Relaxed structures from a DFT study of these cases:
- a 2-atom Zn cluster on monolayer WS2
- a single Zn adatom on monolayer WS2
- a 3-atom Zn cluster on monolayer WS2
- a 4-atom Zn cluster on monolayer WS2
- a 5-atom Zn cluster on monolayer WS2
- a 6-atom Zn cluster on monolayer WS2

They can include metastable forms and reference structures, such as a clean host or a free molecule. Learned potentials proposed many of the starting structures, and made any amorphous part.

A slab (S32W16Zn), relaxed in r2SCAN+rVV10:
49
Lattice="12.6804 0 0 6.3402 10.9816 0 0 0 21.6" pbc="T T F"
S 1.586 0.915 2
S 4.754 0.914 2
S 7.926 0.915 2
S 11.095 0.915 1.999
S 3.17 3.662 2
S 6.34 3.661 2
S 9.51 3.661 2
S 12.681 3.661 2
S 4.755 6.406 2.001
S 7.924 6.405 2
S 11.096 6.406 2
S 14.266 6.406 2.001
S 6.339 9.151 1.999
S 9.51 9.153 2
S 12.681 9.151 1.999
S 15.851 9.151 2.001
W -0.001 0 3.561
W 3.17 0 3.565
W 6.341 -0.001 3.561
W 9.51 0 3.563
W 1.586 2.746 3.561
W 4.755 2.746 3.561
W 7.925 2.746 3.562
W 11.095 2.745 3.562
W 3.17 5.491 3.564
W 6.34 5.491 3.563
W 9.51 5.491 3.562
W 12.68 5.491 3.563
W 4.755 8.236 3.563
W 7.924 8.236 3.561
W 11.096 8.236 3.561
W 14.266 8.236 3.563
S 1.582 0.916 5.124
S 4.758 0.916 5.124
S 7.925 0.915 5.125
S 11.096 0.915 5.125
S 3.17 3.66 5.126
S 6.34 3.66 5.125
S 9.51 3.661 5.124
S 12.68 3.66 5.125
S 4.755 6.406 5.126
S 7.926 6.406 5.125
S 11.095 6.406 5.125
S 14.265 6.406 5.126
S 9.51 9.148 5.124
S 6.341 9.152 5.126
S 12.68 9.152 5.126
S 15.85 9.151 5.126
Zn 3.167 -0.001 8.116

A slab (S32W16Zn), relaxed in r2SCAN+rVV10:
49
Lattice="12.6804 0 0 6.3402 10.9816 0 0 0 21.6" pbc="T T F"
S 1.583 0.916 2.001
S 4.755 0.916 1.998
S 7.925 0.916 1.997
S 11.098 0.916 2.001
S 3.168 3.659 2.002
S 6.34 3.661 2.001
S 9.512 3.66 2.002
S 12.681 3.658 2.001
S 4.756 6.406 2.002
S 7.925 6.406 2.002
S 11.094 6.406 1.998
S 14.267 6.405 1.998
S 6.34 9.153 2.003
S 9.509 9.15 1.998
S 12.68 9.151 1.997
S 15.852 9.15 1.997
W 0 0 3.567
W 3.172 -0.001 3.558
W 6.34 0 3.559
W 9.509 -0.001 3.558
W 1.585 2.745 3.567
W 4.755 2.745 3.563
W 7.926 2.745 3.563
W 11.096 2.745 3.567
W 3.17 5.491 3.563
W 6.34 5.491 3.564
W 9.511 5.491 3.563
W 12.68 5.492 3.558
W 4.755 8.236 3.563
W 7.926 8.236 3.564
W 11.095 8.236 3.56
W 14.265 8.236 3.56
S 1.59 0.912 5.125
S 4.756 0.913 5.123
S 7.925 0.913 5.123
S 11.09 0.912 5.125
S 3.171 3.661 5.128
S 6.341 3.659 5.126
S 9.509 3.661 5.128
S 12.68 3.666 5.125
S 4.755 6.406 5.126
S 7.926 6.406 5.126
S 11.097 6.407 5.124
S 14.264 6.407 5.123
S 6.34 9.15 5.129
S 9.512 9.152 5.124
S 12.68 9.151 5.122
S 15.848 9.152 5.123
Zn 12.681 1.832 8.093

A slab (S32W16Zn), relaxed in PBEsol:
49
Lattice="12.5852 0 0 6.2926 10.8991 0 0 0 21.4378" pbc="T T F"
S 1.578 0.906 1.972
S 4.715 0.906 1.972
S 7.867 0.908 1.968
S 11.011 0.907 1.968
S 3.146 3.635 1.968
S 6.293 3.635 1.968
S 9.439 3.632 1.967
S 12.586 3.633 1.968
S 4.719 6.357 1.968
S 7.864 6.358 1.967
S 11.013 6.359 1.967
S 14.159 6.357 1.967
S 6.291 9.082 1.968
S 9.44 9.087 1.973
S 12.585 9.082 1.968
S 15.732 9.084 1.967
W 3.146 0 3.547
W 6.293 -0.001 3.534
W 9.439 0 3.536
W 1.574 2.725 3.535
W 4.718 2.725 3.534
W 7.865 2.724 3.534
W 11.013 2.724 3.534
W 6.292 5.45 3.537
W 12.586 5.449 3.535
W 3.146 5.451 3.536
W 9.439 5.45 3.533
W 4.718 8.174 3.536
W 7.865 8.175 3.533
W 11.013 8.175 3.535
W 14.159 8.174 3.534
W 6.292 10.897 3.533
S 1.568 0.91 5.108
S 4.724 0.911 5.108
S 7.864 0.909 5.101
S 11.013 0.908 5.102
S 3.147 3.634 5.103
S 6.292 3.632 5.102
S 9.439 3.634 5.1
S 12.585 3.632 5.101
S 4.719 6.359 5.103
S 7.867 6.359 5.101
S 11.012 6.358 5.101
S 14.158 6.359 5.102
S 6.291 9.082 5.102
S 9.438 9.077 5.108
S 12.588 9.082 5.102
S 15.731 9.082 5.102
Zn 3.149 0 7.628

A slab (S32W16Zn), relaxed in rev-vdW-DF2:
49
Lattice="12.6932 0 0 6.3466 10.9926 0 0 0 21.6218" pbc="T T F"
S 1.588 0.916 1.991
S 4.759 0.915 1.991
S 7.934 0.916 1.991
S 11.106 0.916 1.99
S 3.173 3.666 1.991
S 6.346 3.665 1.991
S 9.52 3.665 1.991
S 12.694 3.665 1.991
S 4.76 6.412 1.992
S 7.932 6.412 1.991
S 11.107 6.412 1.991
S 14.281 6.412 1.992
S 6.346 9.16 1.99
S 9.52 9.162 1.991
S 12.694 9.16 1.99
S 15.867 9.16 1.992
W -0.001 0 3.564
W 3.173 0 3.568
W 6.348 -0.001 3.564
W 9.52 0 3.567
W 1.588 2.749 3.564
W 4.76 2.749 3.564
W 7.933 2.749 3.565
W 11.106 2.748 3.565
W 3.173 5.497 3.568
W 6.347 5.497 3.567
W 9.52 5.497 3.565
W 12.693 5.497 3.567
W 4.76 8.244 3.567
W 7.932 8.244 3.564
W 11.107 8.244 3.564
W 14.281 8.244 3.567
S 1.584 0.917 5.14
S 4.763 0.917 5.14
S 7.933 0.916 5.141
S 11.107 0.916 5.141
S 3.173 3.664 5.142
S 6.346 3.664 5.141
S 9.52 3.665 5.14
S 12.693 3.664 5.141
S 4.76 6.412 5.142
S 7.934 6.412 5.141
S 11.106 6.412 5.141
S 14.28 6.412 5.142
S 6.348 9.161 5.142
S 9.52 9.157 5.14
S 12.693 9.161 5.142
S 15.866 9.16 5.142
Zn 3.17 -0.001 8.135

A slab (S32W16Zn2), relaxed in r2SCAN+rVV10:
50
Lattice="12.6804 0 0 6.3402 10.9816 0 0 0 21.6" pbc="T T F"
S 1.586 0.914 1.999
S 4.753 0.913 1.995
S 7.926 0.917 2.001
S 11.096 0.916 2.001
S 3.17 3.66 1.997
S 6.343 3.661 2
S 9.51 3.661 2.003
S 12.679 3.661 2.001
S 4.757 6.407 1.994
S 7.926 6.407 2.003
S 11.096 6.406 2.003
S 14.264 6.406 1.992
S 6.342 9.15 2.001
S 9.511 9.153 2.005
S 12.68 9.152 2
S 15.851 9.152 1.999
W 3.171 0.003 3.567
W 6.338 0 3.56
W 9.509 0 3.563
W 1.582 2.741 3.56
W 4.759 2.74 3.558
W 7.925 2.745 3.566
W 11.094 2.745 3.565
W 6.337 5.49 3.561
W 9.51 5.49 3.565
W 12.684 5.491 3.562
W 15.849 5.499 3.552
W 4.754 8.236 3.56
W 7.924 8.237 3.566
W 11.097 8.237 3.566
W 14.266 8.235 3.558
W 6.34 10.98 3.561
S 1.584 0.916 5.129
S 4.756 0.918 5.128
S 7.924 0.914 5.126
S 11.096 0.914 5.125
S 3.17 3.661 5.114
S 6.338 3.661 5.129
S 9.511 3.661 5.128
S 12.681 3.661 5.129
S 4.751 6.404 5.125
S 7.923 6.405 5.126
S 11.098 6.406 5.127
S 14.272 6.405 5.124
S 15.85 9.15 5.124
S 6.338 9.151 5.126
S 9.511 9.152 5.129
S 12.684 9.151 5.125
Zn 3.319 2.322 7.869
Zn 3.043 5.039 7.859

A slab (S32W16Zn2), relaxed in r2SCAN+rVV10:
50
Lattice="12.6804 0 0 6.3402 10.9816 0 0 0 21.6" pbc="T T F"
S 1.585 0.913 2
S 4.755 0.916 2.003
S 7.926 0.912 1.999
S 11.095 0.913 2
S 3.172 3.66 1.997
S 6.338 3.663 1.999
S 9.51 3.66 1.997
S 12.68 3.659 1.998
S 4.756 6.407 2
S 7.923 6.407 2.001
S 11.094 6.406 1.998
S 14.266 6.406 1.999
S 6.342 9.152 1.999
S 9.509 9.152 2
S 12.681 9.153 1.997
S 15.852 9.152 2
W 0 0 3.564
W 1.587 2.745 3.56
W 7.923 2.744 3.555
W 11.095 2.744 3.561
W 4.755 2.751 3.563
W 3.172 5.491 3.561
W 6.339 5.492 3.565
W 9.509 5.491 3.562
W 12.681 5.491 3.561
W 4.758 8.238 3.562
W 7.925 8.236 3.564
W 11.096 8.238 3.56
W 14.266 8.238 3.561
W 9.507 10.98 3.564
W 12.685 10.979 3.563
W 15.851 10.98 3.565
S 1.583 0.917 5.127
S 4.752 0.913 5.13
S 7.925 0.915 5.128
S 11.096 0.916 5.126
S 3.17 3.661 5.126
S 6.341 3.66 5.128
S 9.509 3.659 5.121
S 12.681 3.661 5.124
S 4.754 6.408 5.127
S 7.926 6.406 5.127
S 11.096 6.406 5.124
S 14.265 6.406 5.124
S 9.511 9.149 5.127
S 15.852 9.149 5.127
S 6.34 9.151 5.128
S 12.681 9.151 5.126
Zn 6.346 0.259 7.786
Zn 4.982 2.621 7.785

A slab (S32W16Zn2), relaxed in r2SCAN+rVV10:
50
Lattice="12.6804 0 0 6.3402 10.9816 0 0 0 21.6" pbc="T T F"
S 1.586 0.916 1.998
S 4.754 0.917 1.999
S 7.928 0.916 2.004
S 11.092 0.913 2.003
S 3.171 3.661 2.003
S 6.342 3.659 2.005
S 9.507 3.66 1.996
S 12.681 3.66 1.998
S 4.755 6.408 2.005
S 7.922 6.404 1.996
S 11.095 6.405 1.994
S 14.267 6.404 1.999
S 6.338 9.149 1.996
S 9.509 9.152 1.994
S 12.682 9.152 1.996
S 15.853 9.153 2.004
W 3.17 -0.001 3.56
W 6.338 0.001 3.559
W 9.509 -0.001 3.572
W 1.584 2.745 3.563
W 4.755 2.745 3.566
W 7.93 2.746 3.569
W 11.092 2.751 3.558
W 3.17 5.492 3.566
W 6.342 5.492 3.565
W 9.511 5.492 3.557
W 12.68 5.491 3.56
W 4.758 8.24 3.57
W 7.927 8.236 3.557
W 11.096 8.236 3.556
W 14.265 8.234 3.559
W 6.344 10.976 3.558
S 1.585 0.912 5.125
S 4.753 0.913 5.125
S 7.92 0.913 5.13
S 11.1 0.918 5.127
S 3.169 3.66 5.127
S 6.341 3.661 5.131
S 9.515 3.664 5.125
S 12.678 3.661 5.125
S 4.756 6.406 5.131
S 7.928 6.407 5.123
S 11.095 6.408 5.121
S 14.262 6.405 5.125
S 12.677 9.149 5.122
S 15.846 9.148 5.13
S 6.345 9.154 5.126
S 9.512 9.15 5.121
Zn 9.604 1.626 7.797
Zn 17.305 10.25 7.797

A slab (S32W16Zn2), relaxed in r2SCAN+rVV10:
50
Lattice="12.6804 0 0 6.3402 10.9816 0 0 0 21.6" pbc="T T F"
S 1.584 0.915 1.996
S 4.757 0.914 1.994
S 7.928 0.916 2
S 11.095 0.917 2.002
S 3.171 3.663 1.992
S 6.343 3.662 1.998
S 9.512 3.661 2.002
S 12.679 3.662 2.003
S 4.752 6.404 2.005
S 7.925 6.404 2.003
S 11.095 6.404 1.998
S 14.264 6.404 2.004
S 6.338 9.15 2.002
S 9.509 9.151 1.996
S 12.683 9.151 1.997
S 15.852 9.152 2.001
W 0 0.001 3.562
W 3.171 0.001 3.558
W 6.341 0 3.56
W 9.511 0 3.564
W 1.591 2.746 3.555
W 4.757 2.745 3.555
W 7.926 2.745 3.563
W 11.093 2.745 3.566
W 3.168 5.486 3.567
W 6.339 5.489 3.565
W 9.511 5.49 3.566
W 12.677 5.492 3.567
W 7.925 8.236 3.563
W 11.095 8.238 3.556
W 14.266 8.239 3.561
W 17.434 8.236 3.566
S 1.588 0.916 5.122
S 4.756 0.915 5.12
S 7.924 0.915 5.125
S 11.096 0.913 5.128
S 3.171 3.654 5.121
S 6.339 3.657 5.125
S 9.511 3.66 5.131
S 12.683 3.657 5.128
S 4.753 6.404 5.131
S 7.924 6.407 5.128
S 11.092 6.412 5.123
S 14.263 6.409 5.13
S 6.341 9.152 5.126
S 9.511 9.154 5.122
S 12.679 9.152 5.124
S 15.85 9.153 5.128
Zn 14.584 4.725 7.917
Zn 11.821 4.95 7.887

A slab (S32W16Zn2), relaxed in PBEsol:
50
Lattice="12.5852 0 0 6.2926 10.8991 0 0 0 21.4378" pbc="T T F"
S 1.574 0.911 1.969
S 4.72 0.908 1.969
S 7.867 0.907 1.965
S 11.01 0.907 1.968
S 3.146 3.635 1.967
S 6.292 3.634 1.965
S 9.439 3.633 1.966
S 12.59 3.632 1.97
S 4.717 6.355 1.97
S 7.863 6.356 1.967
S 11.014 6.362 1.97
S 14.163 6.36 1.973
S 6.29 9.082 1.967
S 9.442 9.082 1.969
S 12.586 9.082 1.967
S 15.728 9.082 1.97
W -0.001 -0.001 3.533
W 9.438 -0.001 3.536
W 1.576 2.725 3.539
W 4.72 2.729 3.533
W 7.863 2.723 3.528
W 11.013 2.724 3.533
W 3.148 5.447 3.541
W 6.291 5.449 3.536
W 9.439 5.451 3.533
W 12.586 5.45 3.536
W 4.719 8.174 3.534
W 7.864 8.174 3.532
W 11.014 8.177 3.538
W 14.157 8.177 3.54
W 9.436 10.897 3.535
W 12.589 10.898 3.533
S 1.569 0.905 5.103
S 4.717 0.907 5.106
S 7.863 0.908 5.106
S 11.013 0.909 5.101
S 3.154 3.628 5.109
S 6.29 3.631 5.106
S 9.438 3.633 5.096
S 12.584 3.633 5.102
S 4.722 6.36 5.105
S 7.866 6.359 5.1
S 11.012 6.357 5.102
S 14.158 6.357 5.105
S 6.292 9.082 5.1
S 9.434 9.081 5.103
S 12.585 9.091 5.109
S 15.735 9.084 5.105
Zn 6.289 0.243 7.678
Zn 4.928 2.6 7.677

A slab (S32W16Zn2), relaxed in rev-vdW-DF2:
50
Lattice="12.6932 0 0 6.3466 10.9926 0 0 0 21.6218" pbc="T T F"
S 1.588 0.916 1.992
S 4.76 0.916 1.994
S 7.933 0.916 1.992
S 11.107 0.915 1.991
S 3.172 3.664 1.99
S 6.347 3.665 1.992
S 9.518 3.664 1.99
S 12.693 3.661 1.989
S 4.761 6.414 1.991
S 7.932 6.413 1.991
S 11.103 6.414 1.989
S 14.282 6.413 1.988
S 6.348 9.161 1.99
S 9.52 9.162 1.992
S 12.693 9.16 1.99
S 15.868 9.161 1.99
W 0 0 3.566
W 3.172 -0.001 3.568
W 1.586 2.748 3.566
W 7.932 2.747 3.565
W 11.106 2.747 3.565
W 4.759 2.751 3.567
W 3.174 5.497 3.565
W 6.346 5.498 3.567
W 9.519 5.496 3.566
W 12.693 5.496 3.561
W 4.762 8.246 3.566
W 7.933 8.245 3.566
W 11.106 8.244 3.566
W 14.281 8.245 3.564
W 12.695 10.991 3.568
W 15.867 10.992 3.566
S 1.585 0.916 5.144
S 4.759 0.916 5.143
S 7.935 0.915 5.142
S 11.107 0.916 5.142
S 3.173 3.666 5.14
S 6.346 3.666 5.142
S 9.521 3.664 5.141
S 12.692 3.667 5.14
S 4.759 6.414 5.142
S 7.934 6.413 5.142
S 11.109 6.41 5.14
S 14.277 6.411 5.139
S 6.348 9.161 5.143
S 9.519 9.159 5.144
S 12.695 9.158 5.14
S 15.867 9.159 5.142
Zn 6.359 0.116 8.075
Zn 4.867 2.701 8.075

A slab (S32W16Zn3), relaxed in r2SCAN+rVV10:
51
Lattice="12.6804 0 0 6.3402 10.9816 0 0 0 21.6" pbc="T T F"
S 1.584 0.919 1.997
S 4.756 0.916 2.005
S 7.927 0.919 1.997
S 11.095 0.918 1.999
S 3.167 3.66 1.998
S 6.344 3.66 1.997
S 9.509 3.66 2.008
S 12.683 3.661 2.008
S 4.754 6.403 1.998
S 7.928 6.405 1.999
S 11.097 6.408 2.008
S 14.267 6.407 2.003
S 9.513 9.149 1.997
S 12.678 9.149 1.998
S 6.341 9.152 1.996
S 15.848 9.152 1.998
W 9.51 0 3.558
W 12.679 0 3.558
W 1.589 2.743 3.567
W 7.92 2.743 3.567
W 11.095 2.743 3.566
W 4.754 2.754 3.558
W 3.168 5.489 3.561
W 6.34 5.49 3.558
W 9.508 5.492 3.567
W 12.682 5.492 3.567
W 4.754 8.235 3.556
W 7.924 8.235 3.558
W 11.095 8.241 3.568
W 14.263 8.236 3.561
W 9.502 10.977 3.558
W 12.687 10.976 3.558
S 1.587 0.91 5.125
S 4.755 0.915 5.127
S 7.924 0.91 5.125
S 11.096 0.912 5.123
S 3.176 3.658 5.128
S 6.336 3.662 5.125
S 9.509 3.659 5.128
S 12.683 3.66 5.129
S 4.756 6.409 5.12
S 7.922 6.408 5.123
S 11.096 6.408 5.129
S 14.269 6.408 5.127
S 6.338 9.151 5.119
S 9.507 9.156 5.125
S 12.682 9.158 5.128
S 15.853 9.151 5.12
Zn 3.446 1.669 7.728
Zn 11.093 10.386 7.728
Zn 6.069 1.674 7.751

A slab (S32W16Zn3), relaxed in r2SCAN+rVV10:
51
Lattice="12.6804 0 0 6.3402 10.9816 0 0 0 21.6" pbc="T T F"
S 1.588 0.914 1.998
S 4.755 0.917 2.006
S 7.923 0.914 1.998
S 11.095 0.914 1.995
S 3.172 3.659 1.997
S 6.338 3.659 1.997
S 9.509 3.661 1.995
S 12.682 3.661 1.995
S 4.755 6.406 2.005
S 7.925 6.409 1.997
S 11.096 6.409 1.998
S 14.265 6.408 1.997
S 6.343 9.15 1.997
S 9.509 9.15 2.006
S 12.681 9.15 2.006
S 15.848 9.151 1.997
W 0.001 0 3.558
W 3.168 0.001 3.567
W 6.342 0.001 3.566
W 9.51 0 3.558
W 1.585 2.745 3.558
W 7.925 2.745 3.558
W 11.096 2.745 3.557
W 4.755 2.75 3.567
W 6.347 5.487 3.561
W 9.511 5.491 3.558
W 12.68 5.491 3.558
W 15.843 5.487 3.561
W 7.921 8.234 3.567
W 11.095 8.234 3.567
W 14.27 8.234 3.567
W 17.436 8.245 3.56
S 1.582 0.917 5.125
S 4.755 0.917 5.13
S 7.928 0.917 5.125
S 11.096 0.917 5.121
S 3.167 3.664 5.127
S 6.343 3.663 5.127
S 9.512 3.66 5.121
S 12.679 3.659 5.121
S 4.755 6.406 5.132
S 7.924 6.401 5.127
S 11.095 6.402 5.125
S 14.267 6.402 5.127
S 6.336 9.153 5.127
S 9.508 9.15 5.13
S 12.682 9.151 5.13
S 15.855 9.152 5.127
Zn 4.753 4.888 7.74
Zn 16.119 7.163 7.741
Zn 6.07 7.166 7.751

A slab (S32W16Zn3), relaxed in r2SCAN+rVV10:
51
Lattice="12.6804 0 0 6.3402 10.9816 0 0 0 21.6" pbc="T T F"
S 1.584 0.914 1.995
S 4.754 0.914 1.995
S 7.927 0.915 1.996
S 11.097 0.914 1.997
S 3.171 3.664 1.997
S 6.34 3.663 1.998
S 9.509 3.664 1.997
S 12.681 3.662 2.005
S 4.754 6.406 2.007
S 7.926 6.406 2.006
S 11.093 6.405 1.998
S 14.268 6.406 1.998
S 9.508 9.149 1.998
S 12.68 9.149 1.996
S 15.853 9.149 2
S 6.34 9.152 2.006
W 6.34 -0.001 3.558
W 9.511 0 3.559
W 12.681 0.004 3.566
W 1.593 2.741 3.558
W 4.756 2.745 3.558
W 7.925 2.745 3.558
W 11.089 2.742 3.56
W 6.34 5.489 3.567
W 9.514 5.489 3.567
W 12.681 5.499 3.561
W 15.846 5.489 3.567
W 7.926 8.238 3.567
W 11.095 8.236 3.559
W 14.266 8.237 3.56
W 17.435 8.237 3.568
W 9.51 10.98 3.557
S 1.588 0.919 5.125
S 4.756 0.914 5.12
S 7.924 0.914 5.121
S 11.093 0.919 5.127
S 3.169 3.655 5.126
S 6.34 3.656 5.124
S 9.511 3.656 5.126
S 12.68 3.66 5.13
S 4.754 6.405 5.13
S 7.927 6.405 5.13
S 11.099 6.407 5.127
S 14.262 6.406 5.13
S 6.341 9.154 5.131
S 9.513 9.153 5.125
S 12.68 9.152 5.123
S 15.848 9.153 5.126
Zn 11.369 4.401 7.741
Zn 14.008 4.448 7.747
Zn 12.715 2.15 7.769

A slab (S32W16Zn3), relaxed in r2SCAN+rVV10:
51
Lattice="12.6804 0 0 6.3402 10.9816 0 0 0 21.6" pbc="T T F"
S 1.584 0.914 2
S 4.755 0.917 2.002
S 7.925 0.916 2
S 11.096 0.914 1.999
S 3.171 3.66 1.997
S 6.34 3.66 1.997
S 9.51 3.661 1.998
S 12.681 3.661 1.999
S 4.755 6.407 2.004
S 7.926 6.406 1.996
S 11.096 6.405 2
S 14.265 6.406 1.998
S 12.682 9.15 2.002
S 6.34 9.152 1.998
S 9.508 9.15 2.002
S 15.85 9.151 1.997
W -0.001 0 3.563
W 3.169 0.001 3.564
W 6.342 0.001 3.563
W 9.511 0 3.561
W 1.585 2.746 3.561
W 7.926 2.746 3.562
W 11.096 2.745 3.56
W 4.755 2.75 3.562
W 6.348 5.487 3.559
W 9.51 5.49 3.561
W 12.681 5.49 3.562
W 15.844 5.486 3.56
W 7.921 8.234 3.562
W 11.095 8.235 3.563
W 14.27 8.234 3.563
W 17.435 8.244 3.561
S 1.585 0.916 5.125
S 4.755 0.917 5.125
S 7.926 0.915 5.125
S 11.095 0.917 5.125
S 3.167 3.663 5.126
S 6.343 3.665 5.127
S 9.512 3.66 5.125
S 12.679 3.659 5.125
S 4.756 6.405 5.134
S 7.924 6.402 5.126
S 11.095 6.405 5.125
S 14.267 6.402 5.128
S 6.336 9.152 5.128
S 9.509 9.15 5.125
S 12.681 9.15 5.125
S 15.854 9.153 5.127
Zn 3.506 5.539 7.788
Zn 6.138 5.754 7.767
Zn 4.632 7.925 7.774

A slab (S32W16Zn3), relaxed in r2SCAN+rVV10:
51
Lattice="12.6804 0 0 6.3402 10.9816 0 0 0 21.6" pbc="T T F"
S 1.582 0.914 1.991
S 4.757 0.914 1.993
S 7.924 0.915 2.003
S 11.094 0.914 2.001
S 3.17 3.66 1.991
S 6.342 3.66 1.992
S 9.51 3.667 2.007
S 12.678 3.658 1.991
S 4.756 6.408 1.992
S 7.933 6.41 2.005
S 11.088 6.411 2.006
S 14.265 6.408 1.993
S 6.346 9.148 2.007
S 9.511 9.142 2.005
S 12.674 9.148 2.008
S 15.85 9.151 2.003
W 3.17 0.004 3.547
W 6.338 5.489 3.547
W 12.684 5.488 3.547
W 0.004 0.001 3.562
W 6.336 0.002 3.564
W 9.51 0 3.564
W 1.585 2.745 3.553
W 4.756 2.746 3.554
W 7.923 2.748 3.563
W 11.098 2.748 3.562
W 3.171 5.491 3.554
W 9.511 5.495 3.578
W 4.756 8.232 3.563
W 7.929 8.234 3.579
W 11.092 8.234 3.579
W 14.265 8.232 3.564
S 1.589 0.919 5.119
S 4.75 0.919 5.12
S 7.923 0.917 5.124
S 11.097 0.916 5.124
S 3.17 3.66 5.113
S 6.335 3.663 5.12
S 9.511 3.654 5.132
S 12.686 3.662 5.119
S 4.755 6.4 5.12
S 7.925 6.406 5.141
S 11.097 6.405 5.143
S 14.266 6.399 5.12
S 15.851 9.149 5.124
S 6.335 9.155 5.131
S 9.511 9.152 5.143
S 12.686 9.155 5.133
Zn 9.505 7.306 7.275
Zn 9.553 7.241 9.876
Zn 9.257 7.43 12.589

A slab (S32W16Zn3), relaxed in PBEsol:
51
Lattice="12.5852 0 0 6.2926 10.8991 0 0 0 21.4378" pbc="T T F"
S 1.576 0.907 1.967
S 4.72 0.91 1.976
S 7.864 0.907 1.968
S 11.012 0.906 1.964
S 3.149 3.631 1.965
S 6.29 3.631 1.965
S 9.437 3.634 1.964
S 12.587 3.634 1.964
S 4.72 6.358 1.973
S 7.867 6.361 1.965
S 11.012 6.36 1.968
S 14.158 6.361 1.965
S 6.296 9.082 1.965
S 9.437 9.082 1.976
S 12.587 9.082 1.976
S 15.728 9.082 1.965
W 0.001 0 3.531
W 3.145 0.001 3.54
W 6.294 0.001 3.54
W 9.438 0 3.531
W 1.574 2.724 3.531
W 4.72 2.73 3.541
W 7.865 2.724 3.531
W 11.012 2.725 3.529
W 6.301 5.445 3.532
W 9.439 5.45 3.531
W 12.585 5.45 3.531
W 15.724 5.445 3.532
W 7.861 8.171 3.541
W 11.012 8.172 3.54
W 14.163 8.171 3.541
W 17.305 8.184 3.532
S 1.569 0.91 5.102
S 4.72 0.91 5.107
S 7.87 0.91 5.102
S 11.012 0.911 5.097
S 3.144 3.639 5.107
S 6.294 3.639 5.107
S 9.441 3.632 5.098
S 12.583 3.632 5.097
S 4.72 6.358 5.107
S 7.862 6.353 5.107
S 11.012 6.353 5.102
S 14.162 6.353 5.107
S 6.287 9.081 5.107
S 9.437 9.082 5.107
S 12.587 9.082 5.107
S 15.737 9.081 5.107
Zn 4.719 4.843 7.589
Zn 6.029 7.116 7.592
Zn 15.991 7.112 7.589

A slab (S32W16Zn3), relaxed in rev-vdW-DF2:
51
Lattice="12.6932 0 0 6.3466 10.9926 0 0 0 21.6218" pbc="T T F"
S 1.589 0.914 1.989
S 4.76 0.917 1.996
S 7.93 0.914 1.989
S 11.107 0.916 1.987
S 3.176 3.664 1.989
S 6.344 3.664 1.989
S 9.52 3.665 1.987
S 12.694 3.664 1.987
S 4.76 6.413 2
S 7.933 6.414 1.989
S 11.106 6.415 1.989
S 14.281 6.415 1.989
S 6.348 9.159 1.989
S 9.519 9.16 1.995
S 12.694 9.16 1.996
S 15.865 9.158 1.989
W 0.001 0 3.562
W 3.172 0.001 3.568
W 6.348 0.001 3.569
W 9.519 0 3.561
W 1.587 2.748 3.561
W 7.933 2.748 3.561
W 11.107 2.748 3.562
W 4.76 2.752 3.569
W 6.351 5.494 3.568
W 9.52 5.497 3.562
W 12.693 5.497 3.561
W 15.862 5.494 3.568
W 7.93 8.243 3.569
W 11.107 8.243 3.568
W 14.283 8.242 3.569
W 17.453 8.25 3.568
S 1.584 0.918 5.141
S 4.76 0.917 5.145
S 7.936 0.918 5.141
S 11.106 0.917 5.138
S 3.169 3.666 5.141
S 6.351 3.665 5.141
S 9.52 3.664 5.138
S 12.693 3.664 5.137
S 7.934 6.409 5.141
S 11.107 6.41 5.141
S 14.279 6.408 5.141
S 6.344 9.163 5.141
S 9.519 9.16 5.144
S 12.694 9.16 5.145
S 15.869 9.164 5.141
S 4.76 6.413 5.152
Zn 4.756 4.791 7.987
Zn 6.162 7.215 7.972
Zn 16.049 7.22 7.979

A slab (S32W16Zn3), relaxed in PBEsol:
51
Lattice="12.5852 0 0 6.2926 10.8991 0 0 0 21.4378" pbc="T T F"
S 1.57 0.907 1.96
S 4.721 0.907 1.962
S 7.865 0.908 1.972
S 11.011 0.907 1.97
S 3.146 3.633 1.96
S 6.294 3.632 1.961
S 9.438 3.639 1.976
S 12.583 3.631 1.96
S 4.72 6.36 1.961
S 7.874 6.362 1.974
S 11.005 6.363 1.975
S 14.158 6.36 1.962
S 6.298 9.079 1.976
S 9.44 9.074 1.974
S 12.579 9.079 1.977
S 15.731 9.082 1.972
W 0.004 0.001 3.535
W 3.146 0.004 3.52
W 6.289 0.002 3.537
W 9.439 0 3.538
W 1.573 2.725 3.526
W 4.72 2.725 3.527
W 7.863 2.727 3.536
W 11.015 2.728 3.535
W 3.147 5.45 3.527
W 6.291 5.448 3.52
W 12.589 5.447 3.52
W 4.72 8.171 3.536
W 14.158 8.17 3.537
W 9.439 5.454 3.551
W 7.87 8.172 3.552
W 11.008 8.172 3.553
S 1.577 0.912 5.097
S 4.714 0.913 5.098
S 7.864 0.91 5.101
S 11.014 0.909 5.101
S 3.146 3.633 5.091
S 6.287 3.636 5.098
S 9.439 3.626 5.109
S 12.59 3.634 5.097
S 4.719 6.352 5.098
S 7.866 6.358 5.119
S 11.013 6.357 5.12
S 14.159 6.351 5.098
S 6.287 9.086 5.109
S 9.439 9.084 5.12
S 12.591 9.086 5.111
S 15.732 9.08 5.101
Zn 9.434 7.252 7.236
Zn 9.481 7.187 9.818
Zn 9.187 7.374 12.511
